HSE06 on r2SCAN geometries gives Be interstitial at the 90° Shockley partial dislocation in Si (Fd-3m) (Burgers vector 1/6⟨112⟩, line along ⟨110⟩, glide plane (111), core structure: glide set, with the single-period reconstruction, one defect per 15.4 Å of line) (remark: the same calculation in r2SCAN missed its lab check; the clean core has a lower form, which was corrected for) a binding energy to the dislocation (positive = attractive) for a mid-gap Fermi level, charge state 0 at the core and +1 in the bulk of 1.01 eV, a dislocation binding energy of the defect with charge +2, positive if attractive of 0.58 eV, a dislocation binding energy of the defect with charge +1, positive if attractive of 0.73 eV and a dislocation binding energy of the defect with charge 0, positive if attractive of 1.32 eV.

DFT (r2SCAN) gives B substituting for Si at the C-core vacancy-type Frank partial dislocation in SiC (P6<sub>3</sub>mc) (4H polytype, Burgers vector 1/4[0001], line along ⟨11-20⟩, fault plane (0001), lowest core structure found, one defect per 12.3 Å of line) (remark: this method missed its lab check in Si) a binding energy to the dislocation (positive = attractive) for a mid-gap Fermi level, charge state 0 at the core and -1 in the bulk of 1.54 eV, a dislocation binding energy of the defect with charge 0, positive if attractive of 2.73 eV and a dislocation binding energy of the defect with charge -1, positive if attractive of 1.05 eV.